Simulation summary

- NaCl-type AlN with zinc substituting for 2.08% of the cations and oxygen for 2.08% of the anions, fully relaxed, single Al₄₇ZnN₄₇O SQS: HSE06 on r²SCAN+rVV10 geometries (remark: not checked against measurements) valence band top measured from that of the wurtzite phase, using anion alignment 0.75 eV, CBM relative to wurtzite CBM (aligned at the anions) 1.37 eV
- the reaction TaI* + H* → Ta* + HI* on Si-terminated TaSi2(10-12): harmonic transition-state theory on rev-vdW-DF2 (remark: this method missed its lab check on barriers) log10 of the forward reaction rate per site in s⁻¹ at unit coverages and 200 °C -15.2, log10 of the forward reaction rate per site in s⁻¹ at unit coverages and 300 °C -10.2, log10 of the forward reaction rate per site in s⁻¹ at unit coverages and 400 °C -6.7, 300 °C reverse rate constant per site at unit coverages, log10(k/s⁻¹) 12.0
- single Ni adatom on free-standing monolayer h-BN with one B monovacancy under 2% biaxial tensile strain, adsorbed state, 71-atom supercell of the sheet: HSE06+rVV10 on r²SCAN+rVV10 geometries highest occupied level relative to vacuum on the atom side -6.24 eV, lowest unoccupied level relative to vacuum on the atom side -4.43 eV
- regular Si-Si bond site near the interface in model 2 of the SiO₂/Si(001) stack, 1.9 Å into Si from interface 1, site bonded to 2 O and 2 Si: TASK (remark: one site in one model; one charge is only metastable; the same calculation in HSE06 missed its lab check) (+2/+1) charge transition level above the Si VBM -0.33 eV, (+2/0) charge transition level above the Si VBM -1.04 eV, (+1/0) charge transition level above the Si VBM -1.75 eV
- a-HfO₂ (6.7 OH/nm²), reaction O-H* + EtI → O-C2H5* + HI (EtI = iodoethane), supercell area of 1.19 nm²: r²SCAN+rVV10 (remark: one patch of a glass that a learned potential made) d_C-O (new bond, product state) 1.40 Å
- alpha-quartz silicon dioxide, Sb_Si, charge 0, spin 1/2, about C1 symmetry, nucleus: O with 1 Si at 1.62 Å and 1 Sb at 1.90 Å, 1.9 Å from the atom with the most spin: DD-PBE0 on HSE06 geometries ¹⁷O isotropic hyperfine coupling constant -36.6 MHz, electron–nuclear dipolar coupling constant T for ¹⁷O (A∥ = A_iso + 2T) -7.21 MHz, nuclear quadrupole coupling constant of ¹⁷O -6.55 MHz, net unpaired spin inside the atomic Voronoi polyhedron 0.038 electrons
- InGaZnO4 (P2/m), W on Ga's site, Ga and Zn ordered in rows, charge +3: r2SCAN (remark: such values missed their lab check) O 1s EB(defective) − EB(pristine), initial state only, single atom, 3rd highest value of 3 kinds of site at 1.8 Å from the defect centre 2.29 eV, initial-state O 1s core-level binding-energy shift relative to the perfect crystal, averaged over 2 atoms 1.8 Å from the defect center (2nd highest value among 3 site types at that distance) 2.62 eV, initial-state O 1s BE shift vs. pristine bulk (one atom at 1.8 Å from the defect center, highest-valued of 3 distinct environments there) 2.77 eV, initial-state O 1s core-level shift ΔEB with respect to the perfect crystal for the atom at 2.1 Å from the defect centre 1.95 eV
- fcc Cu Σ33(441)/[11̄0] symmetric tilt boundary: RPBE (remark: not checked against measurements; a lower structure may exist; may depend on the cell's size) separation energy 1.98 J/m2
- Mo(110)-(2×1) with 0.5 ML of O in threefold hollow sites, surface Mo atom (bonded to O and 10 Mo, and to S of the adsorbate; 1.1 Å below the adsorbate-free surface's top heavy atom) beside reacted HexSH (split into C6H13S (on Mo) and H (on Mo)), surface coverage 0.89 nm⁻²: r²SCAN on r²SCAN+rVV10 geometries (remark: other products may be lower) Bader charge on Mo in the ground state 0.54 e, atoms-in-molecules (AIM) charge on Mo with the core vacancy present and its charge counted 0.09 e
- a-InGaZnO (In:Ga:Zn = 2:1:2), O atom (of a hydroxyl; neighbours Zn at 1.93 Å (which has 4 O), Zn at 2.07 Å (4 O), In at 2.43 Å (5 O); H at 0.979 Å; 0.98 Å from the defect) at interstitial H (charge +1; as a hydroxyl; nearest metals Zn at 2.4 Å, Zn at 2.5 Å, In at 2.8 Å, Ga at 3.0 Å and In at 3.1 Å): r2SCAN (remark: such values missed their lab check; a learned potential made the glass; the sign means little, as η is near 1) C_Q(¹⁷O) -5.18 MHz, electric field gradient asymmetry parameter 0.91
- near-interface regular Ga–O bond, a-HfO₂ on a-InGaZnO₄, 1.4 Å into the amorphous InGaZnO4 from interface 2, total charge 0, reaction: among the atoms of Ga-O + H2, a step that breaks Ga-O and H-H and forms Ga-O, In-H, Zn-O and O-H: r²SCAN + transition-state theory with a kT/h prefactor (remark: one path at one site in one model; a more direct path may be much lower; not checked against measurements) decadic logarithm of the forward rate constant in 1/s, corrected for zero-point energy, at 125 °C 2.4, decadic logarithm of the forward rate constant in 1/s, corrected for zero-point energy, at 400 °C 6.9, zero-point-corrected log10 of the reverse reaction rate in s⁻¹ at 125 °C 1.7, zero-point-corrected log10 of the reverse reaction rate in s⁻¹ at 400 °C 6.5
- amorphous indium gallium oxide with an atomic In:Ga ratio of 1:5, O atom (bonded to 3 Ga; 3.69 Å from the defect) at interstitial H (charge -1; as H on metal; nearest metals Ga at 1.5 Å, Ga at 2.8 Å, Ga at 3.1 Å, Ga at 3.3 Å and In at 3.4 Å): r2SCAN (remark: such values missed their lab check; a learned potential made the glass; usually not the lowest form at this charge) C_Q(¹⁷O) 5.59 MHz, electric field gradient asymmetry parameter 0.25
- interstitial H near the a-HfO₂/a-InGaZn₄O₇ interface, z = 1.1 Å into a-HfO₂ (z = 0 at interface 1), nearest bonded atoms 1 O at q = +1, 1 Hf and 1 Zn at q = -1: HISS (remark: one site in one model; shallow levels aren't counted) q for E_VBM ≤ EF ≤ E_CBM in a-InGaZn₄O₇ 1 e
- third transition state in the aqueous cleavage of the Si-O bond of Si(OH)3-OCH3 (a cluster model of deposited SiO2) by water, 3 further explicit waters, in pure water, associative path; at this point: Si-O breaks: B3LYP-D4/C-PCM Si–O_LG distance (LG: leaving group) 2.356 Å, absolute value of the imaginary frequency 125 cm-1
- aqueous [Ti(NO2)(OH)3(H2O)], distorted octahedral, singlet, ligand bound by 2 O; ligand, in any protonation state: nitrite: B3LYP-D4/C-PCM with no outer waters highest harmonic frequency 3819 cm-1
- amorphous In-Ga oxide (In:Ga = 1:1), O atom (of those within 4 Å) whose 1s level changes most at an O vacancy holding one H (charge -1; with two electrons trapped on metals): HSE06 ΔSCF on r²SCAN geometries (remark: not checked against measurements; a learned potential made the glass; without the cell's charged background, about 0.2 eV higher per unit of positive charge; some sites may ionize in a larger cell; most sites are probably less stable than at charge +1) ΔEB(O 1s) relative to the O average in the defect-free film (mean of 10 sites) -0.53 eV, ΔBE(O 1s) relative to the O mean in the defect-free film (min of 10 sites) -0.97 eV, Eb(O 1s, highest of 10 sites) − Eb(O 1s, defect-free film mean) 0.01 eV